| Crystal | Case | Method | Remark | Result |
|---|---|---|---|---|
| Si-terminated bare CoSi2(111) surface (outermost trilayer Si-Co-Si) | F atom (bonded to Si of the surface; one of 3 alike) of reacted SF6 (split into F3S (on Co) and 3 × F (on Si)), coverage 0.91 × 10¹⁴ cm⁻² | RPBE ΔSCF on r2SCAN+rVV10 geometries | its lab check passed, but had no case like this; other products may be lower | fluorine 1s electron binding energy below the Fermi level after calibration against a single experimental peak 684.70 eV |
| (001)Si/SiO2 structure (model no. 3) | added F atom (bonded to 1 Si at 1.59 Å; 0.3 Å into the amorphous SiO2 from the interface) at a Si dangling bond (backed by two Si and one O) with added F (charge 0; 0.2 Å into the Si from the interface) in a stack | PBEsol ΔSCF on HSE06 geometries | atoms' shifts narrowly missed their lab check; one small model of the interface | F 1s BE (vs. Si VBM, calibrated to one measured peak) 685.58 eV |
| fluorinated m-HfO2(-111) slab with 18.3 F atoms per nm² of surface | surface F atom (bonded to 2 Hf; 0.1 Å above the adsorbate-free surface's top heavy atom; one of 2 alike) beside reacted F2 (split into 2 × F (on Hf)), coverage 0.76 × 10¹⁴ cm⁻² | HSE06 ΔSCF on r2SCAN+rVV10 geometries | its lab check passed, but had no case like this; the surface is metastable, as it has a lower form; other products may be lower | BE(F 1s) relative to E_vac of the surface prior to adsorption (single-line experimental calibration) 693.41 eV |
| adsorbate-free Co (0001) facet | F atom (in F5Mo; bonded to Mo) of reacted MoF6 (split into F5Mo (on Co) and F (on Co)), coverage 1.19 × 10¹⁴ cm⁻² | RPBE ΔSCF on r2SCAN+rVV10 geometries | its lab check passed, but had no case like this; other products may be lower | fluorine 1s electron binding energy below the Fermi level after calibration against a single experimental peak 683.57 eV |
| Ru(0001) with 1 ML of H in fcc sites | F atom (in HF, which has no bond to the surface; bonded to H) of reacted XeF2 (split into Xe (with no bond to the surface), F (on Ru) and HF (with H from the slab, with no bond to the surface)), coverage 0.99 × 10¹⁴ cm⁻² | RPBE ΔSCF on r2SCAN+rVV10 geometries | its lab check passed, but had no case like this; other products may be lower | fluorine 1s electron binding energy below the Fermi level after calibration against a single experimental peak 685.75 eV |
| amorphous Al2O3 with 7.2 OH groups/nm² | F atom (bonded to Si; accepting an H bond from O; one of 2 alike) of intact adsorbed SiF2, coverage 0.90 × 10¹⁴ cm⁻² | HSE06 ΔSCF on r2SCAN+rVV10 geometries | its lab check passed, but had no case like this; one small patch, and a learned potential made the glass; the surface is metastable, as it has a lower form; a bond of the surface opens | BE(F 1s) relative to E_vac of the surface prior to adsorption (single-line experimental calibration) 690.65 eV |
| amorphous Si3N4 (NH2: 4.3 nm⁻², NH: 4.3 nm⁻²) | F atom (bonded to Si of the surface) of reacted NF3 (split into N2 (with N from the slab, with no bond to the surface), 2 × F (on Si) and HF (with H from the slab, with no bond to the surface)), coverage 0.86 × 10¹⁴ cm⁻² | r2SCAN ΔSCF on r2SCAN+rVV10 geometries | its lab check passed, but had no case like this; one small patch, and a learned potential made the glass; the surface is metastable, as it has a lower form; other products may be lower | BE(F 1s) relative to E_vac of the surface prior to adsorption (single-line experimental calibration) 690.01 eV |
| 4H-SiC(0001) with a full monolayer of hydrogen atop the surface silicon atoms | F atom (in CHF2; bonded to C; one of 2 alike) of reacted CF2 (turned into CHF2 (with H from the slab, on Si)), coverage 1.02 × 10¹⁴ cm⁻² | r2SCAN ΔSCF on r2SCAN+rVV10 geometries | other products may be lower | BE(F 1s) relative to E_vac of the surface prior to adsorption (single-line experimental calibration) 691.58 eV |
| hydroxylated anatase TiO2(001), with 4.7 terminal OH per nm² | F atom (in F5Mo; bonded to Mo, and to Ti of the surface; F-Mo 2.21 Å, F-surface Ti 1.92 Å) of reacted MoF6 (split into F5MoO (with O from the slab, on Ti) and F (on Ti)), coverage 0.78 per nm² | HSE06 ΔSCF on r2SCAN+rVV10 geometries | its lab check passed, but had no case like this; the real surface's full reconstruction is left out; other products may be lower | BE(F 1s) relative to E_vac of the surface prior to adsorption (single-line experimental calibration) 690.87 eV |
| clean (100)-oriented TiN surface | F atom (bonded to C, and to Ti of the surface; one of 2 alike) of intact adsorbed hexafluorobutadiene, coverage 0.86 × 10¹⁴ cm⁻² | PBEsol ΔSCF on r2SCAN+rVV10 geometries | its lab check passed, but had no case like this; partly dissociated, with a bond stretched by over 18%; at best metastable, as a reacted form is lower | fluorine 1s electron binding energy below the Fermi level after calibration against a single experimental peak 685.43 eV |
| α-cristobalite SiO2(101) surface with 4.9 F atoms per nm² | surface F atom (bonded to Si; level with the surface's top heavy atom; one of 4 alike) | r2SCAN ΔSCF on r2SCAN+rVV10 geometries | its lab check passed, but had no case like this | F 1s photoelectron peak position on a vacuum-referenced binding-energy scale calibrated with one experimental line 693.33 eV |
| clean (110)-oriented RuAl surface | F atom (bonded to B, and to Al of the surface) of intact adsorbed BF3, coverage 1.00 × 10¹⁴ cm⁻² | PBEsol ΔSCF on r2SCAN+rVV10 geometries | its lab check passed, but had no case like this | fluorine 1s electron binding energy below the Fermi level after calibration against a single experimental peak 685.88 eV |